DFT results

VPtSe3Te (space group Pm); r²SCAN; density of states within about 0.2 eV of the Fermi level 0.129 states/eV per atom; spin polarisation near the Fermi level 16.93 %; largest spin moment on one atom 1.363 μB
NbIrIn (space group P-62m), (10-10) surface plane, d_slab = 20.0 Å; HSE; density of states within about 0.2 eV of the Fermi level 0.374 states/eV per atom
Zr4GaPN2 (space group P-6m2), (11-20) surface, 5.0 Å film; GGA-PBEsol; density of states within about 0.2 eV of the Fermi level 0.423 states/eV per atom
Rh3Cu (space group P-6m2), (11-20) surface, 5.3 Å film; r²SCAN+SOC; density of states within about 0.2 eV of the Fermi level 1.600 states/eV per atom
ScV2Ga4 (space group I4/mmm), (101) surface plane, d_slab = 16.0 Å; r²SCAN; density of states within about 0.2 eV of the Fermi level 0.638 states/eV per atom
SrZn2 (space group P63/mmc), (10-10) surface, 10.0 Å film; HSE12s; density of states within about 0.2 eV of the Fermi level 0.562 states/eV per atom
La2Zn3Al6 (space group P-62m), (10-10) surface plane, d_slab = 20.1 Å; GGA-PBEsol; density of states within about 0.2 eV of the Fermi level 0.475 states/eV per atom
CuAl2Se4 (space group I-42m), (101) surface, 9.5 Å film; SOGGA; density of states within about 0.2 eV of the Fermi level 0.643 states/eV per atom
alpha-Sn (space group Fd-3m); HSE; density of states within about 0.2 eV of the Fermi level 0.009 states/eV per atom
In3Te (space group P4/mmm); HSE03 (remark: doubtful); density of states within about 0.2 eV of the Fermi level 0.245 states/eV per atom
La2Cu2O5 (space group Pbam), (100) surface, 5.4 Å film; r²SCAN; density of states within about 0.2 eV of the Fermi level 0.482 states/eV per atom
Ir (space group P63/mmc), (0001) surface, 11.1 Å film; WC; density of states within about 0.2 eV of the Fermi level 1.234 states/eV per atom
BaCaGa (space group P4/nmm), (101) surface plane, d_slab = 4.3 Å; r²SCAN; density of states within about 0.2 eV of the Fermi level 1.492 states/eV per atom
L12 TiPd3, (311) surface plane, d_slab = 7.0 Å; MVS; density of states within about 0.2 eV of the Fermi level 0.592 states/eV per atom
Au3InSb2 (space group I4/mmm), (001) surface plane, d_slab = 8.6 Å; r²SCAN; density of states within about 0.2 eV of the Fermi level 0.370 states/eV per atom
HfNbCSn (space group P-3m1), (11-20) surface plane, d_slab = 8.2 Å; r²SCAN+SOC; density of states within about 0.2 eV of the Fermi level 0.515 states/eV per atom